First-principles data

## TiTa2C2 (C2/c, No. 15), N substituting for C, 1 in 12
BEEF-vdW results
electronic DOS in a window of about ±0.4 eV centered on the Fermi energy: 0.501 states/eV per atom